pyrite-type ZnS2 (geometry: r2SCAN) was studied in QSGW with the vertex, where its calculated min. direct gap equals 3.36 eV. Within G0W0 from r2SCAN, the barium lanthanum indium sulfide BaLa2In2S7 in Pbam (geometry: r2SCAN) is found to have a calculated min. direct gap of 2.64 eV.